Simulation summary

HSE06 run on monoclinic Al7BN8 in #8, Ir substituting for B, ordered alloy, elemental reference states for all atomic chemical potentials (remark: a hybrid suits this metal reservoir poorly; not checked against measurements) finished: ΔHf (EF = E_VBM + Eg/2) = 4.11 eV, ground-state defect charge for EF − EV = Eg/2 = 0.00 e, defect formation energy ΔHD,q (q = +2, EF = EV) = 1.11 eV, defect formation energy ΔHD,q (q = +1, EF = EV) = 2.31 eV, defect formation energy ΔHD,q (q = 0, EF = EV) = 4.11 eV, defect formation energy ΔHD,q (q = -1, EF = EV) = 7.10 eV
RPBE on PBEsol geometries run on Rh in Fm-3m, Re on Rh's site at the 1/2⟨110⟩ edge dislocation, Burgers vector 1/2⟨110⟩, line along ⟨112⟩, glide plane (111), one defect per 9.3 Å of line (remark: the same calculation in r2SCAN missed its lab check in other metals) finished: defect–dislocation interaction energy, with attraction counted as positive = 0.11 eV
r²SCAN on r²SCAN+rVV10 geometries run on F-terminated amorphous HfO2 (6.7 F nm⁻²), F atom (in ClF; bonded to Cl, and to Hf of the surface) of reacted ClF3 (split into ClF2 (on Hf) and F (on Hf)), adsorbate coverage of 0.84 per nm² (remark: one small patch, and a learned potential made the glass; the surface is metastable, as it has a lower form; other products may be lower; less sure, as electrons probably drifted into a level that the hole pulls down) finished: Q_Bader of F (final state, incl. core-hole charge) = 0.06 e, Bader electrons gained by the adsorbate upon core-hole creation (overestimates the charge transfer) = 0.22
rev-vdW-DF2 run on ScCp2Cl adsorbed on Al/Sc-terminated Al3Sc(111) precovered with 6.9 CH3 per nm², surface cell area 2.03 nm² finished: length of the longest Sc-C bond within the adsorbed species = 2.52 Å, C–C bond length in the adsorbate = 1.42 Å, internal Sc-Cl bond length of the adsorbate = 2.42 Å
DD-r²SCAN run on monoclinic ZrO2 in #14, Se substituting for O, oxygen site having 4 zirconium neighbours, mean distance 2.21 Å, excess of spin-up over spin-down worth 0 μB at charge +6 and 1 μB at charge +5, charge +6 relaxed to a metastable form (remark: it has rearranged away from the named sites; one charge is never the lowest (negative U); an unsure charge correction; such values missed their lab check) finished: vertical emission energy for radiative electron capture at charge state +6 = 1.65 eV
HSE06 run on HfSiO4 in I41/amd, N on O's site next to Si on Hf's site, charge -2, spin 1/2, about C1 symmetry, nucleus: O with 2 Si at 1.65 to 1.79 Å and 1 Hf at 2.22 Å, 1.79 Å from the atom with the most spin finished: ¹⁷O principal hyperfine coupling constant (smallest in magnitude) = -13.0 MHz, principal component of A(¹⁷O) with the second-largest magnitude = -13.3 MHz, ¹⁷O principal hyperfine coupling constant (largest in magnitude) = -32.4 MHz, core contribution to the ¹⁷O Fermi contact term = 4.65 MHz
r²SCAN+rVV10 run on rock salt ZnS with Mg on 8.33% of the cation sites, stress-free, one quasi-random Zn44Mg4S48 cell finished: V/N_cation = 32.52 Å^3
HSE06 on r²SCAN geometries run on a-In–Ga–Zn–O with cation ratio In:Ga:Zn = 3:1:1, O atom (bonded to 3 In; 2.96 Å from the defect) at an O vacancy holding two H (charge +2; as one H on metal and a hydroxyl; the missing O was bonded to 1 In and 2 Ga; nearest metals Ga at 1.9 Å, Ga at 2.2 Å, In at 2.8 Å, In at 3.4 Å and In at 3.5 Å) (remark: such values missed their lab check; a learned potential made the glass) finished: ¹⁷O quadrupolar coupling constant C_Q = 5.51 MHz
r²SCAN run on a-In–Ga–Zn–O with cation ratio In:Ga:Zn = 1:3:6, O atom (bonded to 1 In, 1 Ga and 2 Zn at 1.88 to 2.14 Å), pristine structure from quench run 5 (remark: such values missed their lab check; a learned potential made the glass) finished: ¹⁷O quadrupolar coupling constant C_Q = -3.12 MHz, asymmetry parameter η of the electric field gradient tensor = 0.21
r²SCAN+rVV10 run on otherwise H-saturated Si(110) surface, band of the Si-H stretch of SiH bonded to three Si (2 modes per cell) beside the reacting site before the step Ge2H6(g) → GeH3* + GeH3* (at two bonded surface atoms (bare Ge and bare Ge)), cell area 1.3 nm² finished: average length of the stretching bonds = 1.496 Å, longitudinal Cartesian force constant between the bonded atoms = 15.7 eV/Å²
ωB97M-V//ωB97X-D3(BJ) run on bimolecular gas-phase addition step Si2H6 + WOF4 → W(SiH3O)(SiH3)F4 (remark: not checked against measurements) finished: 298 K reaction enthalpy = -0.9 kJ/mol, ΔG of reaction at 100 °C and 1 bar = 51.2 kJ/mol, ΔG of reaction at 200 °C and 1 bar = 66.4 kJ/mol, ΔG of reaction at 300 °C and 1 bar = 81.5 kJ/mol, ΔG of reaction at 400 °C and 1 bar = 96.7 kJ/mol
r²SCAN run on an O vacancy near the interface of amorphous La2O3 on amorphous SiO2, 0.1 Å into the amorphous SiO2 from interface 2, at a site bonded to 2 La + 1 Si, Fermi level at the VBM of amorphous La2O3, against O2 molecules (remark: one site in one model; a nearby site is lower; a lower state of another sort isn't counted; includes a wider rearrangement of the stack; not converged with the cell's size; not checked against measurements) finished: defect formation energy in charge state +2 = 0.59 eV
r²SCAN run on amorphous In-Zn oxide (In:Zn = 1:5), Zn atom (with a share of the trapped electrons; neighbours O at 1.96, 1.98 and 1.99 Å; nearest metal Zn at 2.34 Å; 4.86 Å from the defect) at interstitial H (charge -1; as a hydroxyl; nearest metals Zn at 2.3 Å, Zn at 2.3 Å, Zn at 2.6 Å, In at 2.6 Å and In at 2.6 Å) (remark: not checked against measurements; a learned potential made the glass; metals trap two of the electrons, and in HSE06 such forms are almost never as stable as charge +1; without the cell's charged background, about 0.2 eV higher per unit of positive charge; with the core hole its sign may differ) finished: initial-state Zn 1s core-level shift (CLS) from the mean Zn binding energy in the defect-free film = 0.70 eV, ΔEB(Zn 1s, initial state) with respect to the same site in the defect-free cell = 0.64 eV
r²SCAN run on InGaZnO4 (R3m) with Se on 1.56% of the O sites (7.7×10²⁰ cm⁻³), crystal with Ga and Zn in separate layers, periodic array of neutral dopants, site beside 1 Ga and 3 Zn, at the undoped r2SCAN lattice, site symmetry 3m, no spin-orbit coupling (remark: not checked against measurements; another form is close in energy, and other methods may prefer it) finished: number of free carriers per dopant atom in the host bands = 0.00
r²SCAN run on gallium zinc oxide (amorphous, 2 Ga per 1 Zn), O atom (bonded to 3 Ga; 2.61 Å from the defect) at interstitial H (charge -1; as a hydroxyl; nearest metals Ga at 2.4 Å, Zn at 2.7 Å, Ga at 2.7 Å, Ga at 3.0 Å and Zn at 3.1 Å) (remark: not checked against measurements; a learned potential made the glass; metals trap two of the electrons; without the cell's charged background, about 0.2 eV higher per unit of positive charge; with the core hole its sign may differ) finished: initial-state O 1s core-level shift (CLS) from the mean O binding energy in the defect-free film = 0.52 eV, ΔEB(O 1s, initial state) with respect to the same site in the defect-free cell = -0.06 eV
ωB97X-D3(BJ) run on reaction of SiH2Cl2 with CH3C(O)OH to form SiHCl2OC(CH3)(O) and H2 in the gas phase finished: length of the reacting Si–H bond in the first reactant = 1.47 Å, Mayer bond order in reactant 1 of the Si–H bond involved in the reaction = 0.94, Hirshfeld charge of Si in the first reactant = 0.35 e, d(H–O) of the reacting bond in the second reactant = 0.97 Å, BO_Mayer(H–O) of the reacting bond in reactant 2 = 0.95